Calculated properties

zinc-blende GaP, H–H defect pair (Hᵢ–Hᵢ), charge 0, atom: Ga with 4 P at 2.35 to 2.40 Å, 2.2 Å from the defect; r2SCAN ΔSCF (remark: such values missed their lab check, which had only other elements; one k-point can split like atoms by about 0.3 eV); ΔBE(Ga 2p) vs. defect-free bulk: 0.02 eV; Ga 2p initial-state CLS vs. defect-free bulk: 0.01 eV; final-state term of the Ga 2p CLS (referenced to the defect-free bulk): 0.01 eV
dissociation of adsorbed cyclo[C(CH₂O)CHCHCHCH] into cyclo[C(CHO)CHCHCHCH]* and H* on Ir(100); harmonic transition-state theory on optB88-vdW//rev-vdW-DF2 (remark: the same calculation in rev-vdW-DF2 missed its lab check on barriers); lg(k_fwd/s⁻¹) at 200 °C: 7.1; lg(k_fwd/s⁻¹) at 300 °C: 8.2; lg(k_fwd/s⁻¹) at 400 °C: 9.0; log10 of the reverse rate constant in s⁻¹ at 300 °C, per site at unit coverages: 6.4